Within HSE06 hybrid DFT, the point defect V_Te^{0} in a sheet of germanium telluride (GeTe) (36-atom cell, Ge-rich) (remark: doubtful: it includes the strain energy of another functional's geometry) is found to have a defect formation enthalpy ΔH_f of 2.06 eV.